Computed values

interstitial N hopping along the (113) twin boundary in C54-type TiSi₂, axes labelled shortest to longest as a, b, c / RPBE (remark: not checked against measurements) / activation energy for migration along [11̄0] 1.86 eV / in-plane migration barrier perpendicular to [11̄0] 1.90 eV / lowest-direction migration energy relative to bulk 1.04 eV / migration barrier in the easiest direction minus the bulk's, plus the segregation energy -0.70 eV
Ti₃SiC₂ (space group No. 194), vacancy-mediated platinum diffusion, substituting for Si, as a complex with a vacant Si site / RPBE on r2SCAN geometries (remark: not checked against measurements; activation energies built on it missed their lab check) / activation energy for migration within the (001) plane 0.64 eV / peak energy of the highest impurity–vacancy exchange step, measured from the most strongly bound impurity–vacancy pair 0.14 eV
TiB₂ (space group No. 191), vacancy-mediated gallium diffusion, substituting for Ti, as a complex with a vacant Ti site / RPBE on r2SCAN geometries (remark: not checked against measurements; an upper bound; activation energies built on it missed their lab check) / activation energy for migration within the (001) plane 4.95 eV / upper bound on the 3D migration barrier 8.40 eV / peak energy of the highest impurity–vacancy exchange step, measured from the most strongly bound impurity–vacancy pair 0.31 eV
CoSi₂ (space group No. 225), vacancy-mediated bismuth diffusion, substituting for Si, as a complex with a vacant Si site / PBEsol on r2SCAN geometries (remark: not checked against measurements; activation energies built on it missed their lab check) / migration barrier in all three dimensions 1.89 eV / peak energy of the highest impurity–vacancy exchange step, measured from the most strongly bound impurity–vacancy pair 1.89 eV
TiC (space group No. 225), iridium hopping between interstitial positions / PBEsol on r2SCAN geometries (remark: not checked against measurements) / migration barrier in all three dimensions 1.66 eV / solution energy at the highest saddle point, relative to bulk Ir 9.32 eV
MoC (space group No. 187), vacancy-mediated zinc diffusion, substituting for C, as a complex with a vacant C site / optB86b-vdW on r2SCAN geometries (remark: not checked against measurements; activation energies built on it missed their lab check) / activation energy for migration within the (001) plane 2.03 eV / upper bound on the 3D migration barrier 4.88 eV / peak energy of the highest impurity–vacancy exchange step, measured from the most strongly bound impurity–vacancy pair 1.01 eV
IrAl (space group No. 221), vacancy-mediated rhenium diffusion, substituting for Ir, as a complex with a vacant Ir site / PBEsol on r2SCAN geometries (remark: not checked against measurements; an upper bound; activation energies built on it missed their lab check) / migration barrier in all three dimensions 5.51 eV / peak energy of the highest impurity–vacancy exchange step, measured from the most strongly bound impurity–vacancy pair 5.20 eV
RuTi (space group Pm-3m), Ir migration by the vacancy mechanism, on Ru's site, paired with a vacancy of Ru / r2SCAN (remark: not checked against measurements; an upper bound; activation energies built on it missed their lab check) / migration barrier in all three dimensions 4.96 eV / peak energy of the highest impurity–vacancy exchange step, measured from the most strongly bound impurity–vacancy pair 4.33 eV
Ni₃Si (space group No. 221), vacancy-mediated gold diffusion, substituting for Ni, as a complex with a vacant Ni site / r2SCAN (remark: not checked against measurements; an upper bound; activation energies built on it missed their lab check) / migration barrier in all three dimensions 1.34 eV / peak energy of the highest impurity–vacancy exchange step, measured from the most strongly bound impurity–vacancy pair 0.68 eV
diffusion of the interstitial Cu along the (101̄2) twin boundary in WC-type TaN / RPBE (remark: not checked against measurements) / activation energy for migration along [12̄10] 0.39 eV / activation energy for migration along [101̄1̄] 4.57 eV